Simulation summary

formula; symmetry; method; remark; highest phonon wavenumber at q = 0 (without LO–TO splitting) [cm-1]
ordered In0.75Ga0.25S; I-42m, no. 121; PBE; without LO-TO splitting; 341